- one excess H2O in molecular or dissociated (2 OH) form in a-InGaZnO4 with its density lowered to 5.53 g/cm³, averaged over void-adjacent sites: r2SCAN (remark: a learned potential made the glass; not checked against measurements, and a related check on crystals missed) relative energy of the two-OH form (intact molecule taken as zero) -0.40 eV
- extra H2O (molecular or dissociated to form two hydroxyls) in amorphous In2O3, at a site beside a void where it rests at charge 0 as two hydroxyls, with O bonded to In at 2.14 Å, In at 2.21 Å, In at 2.64 Å, and O bonded to In at 2.25 Å, In at 2.29 Å, In at 2.30 Å: HSE06 (relaxed in HSE06) (remark: a learned potential made the glass; not checked against measurements, and a related check on crystals missed; one site in one model; includes a lasting rearrangement of the glass) relative energy of the two-OH form (intact molecule taken as zero) -0.85 eV
- one added water molecule (whole or as two hydroxyls) in amorphous In-Zn oxide (In:Zn = 1:1), at a site beside a void where it rests at charge 0 as two hydroxyls, with O bonded to Zn at 1.95 Å, Zn at 2.12 Å, In at 2.15 Å, and O bonded to Zn at 2.01 Å, Zn at 2.14 Å, Zn at 2.23 Å: HSE06 (relaxed in HSE06) (remark: a learned potential made the glass; not checked against measurements, and a related check on crystals missed; one site in one model; includes a lasting rearrangement of the glass) relative energy of the two-OH form (intact molecule taken as zero) -0.19 eV
- one added water molecule (whole or as two hydroxyls) in amorphous In-Ga-Zn oxide (In:Ga:Zn = 10:1:1), at a site beside a void where it rests at charge 0 as two hydroxyls, with O bonded to In at 2.26 Å, In at 2.32 Å, In at 2.33 Å, and O bonded to In at 2.15 Å, In at 2.18 Å: HISS (remark: a learned potential made the glass; not checked against measurements, and a related check on crystals missed; one site in one model) relative energy of the two-OH form (intact molecule taken as zero) -0.61 eV